{"formula": "AlN", "sg": "P63mc", "case": "wurtzite structure, under a constant hydrostatic tension of 2 GPa, in shear on (0001) along [1-100], other stresses relaxed, stress and strain counted from the hydrostatic state", "xc": "r2SCAN", "strain along the plane normal under 21% shear [%]": 1.6, "strain along the plane normal under 24.5% shear [%]": 1.9, "strain along the plane normal under 28% shear [%]": 2.0, "strain along the plane normal under 29.6% shear [%]": 2.1, "strain along the plane normal under 31.5% shear [%]": 2.2, "strain along the plane normal under 35% shear [%]": 2.2}